We ran LDA on a sheet of PbGeO2 in Pc (2 layers) and found that its ionization potential is 4.8 eV.
We ran PET-OMat-S+D3(BJ) (machine-learned potential) on monoclinic Bi2InSbTe6 in Cm and found that its ΔEf is -0.2 eV/atom.
We ran PBEsol on antiferrodistortive strontium titanium trioxide and found that its cell length a is 5.489 Å, its length of lattice vector c is 7.814 Å, its volumetric mass density is 5.177 g/cm3, its average nearest-neighbor distance is 2.085 Å and its shortest interatomic distance d_min is 1.951 Å. When it is measured, a = 5.51, c = 7.798 Å (tetragonal, below 105 K). When SrTiO3 (Pm-3m) is measured, the density is 5.13 g/cm³ (specific gravity).
We ran PBE+D3(BJ) on a two-dimensional crystal of trigonal ordered InSe0.5S0.5 in P3m1 (4 layers) (remark: doubtful) and found that its E_vac − E_CBM is 5.2 eV.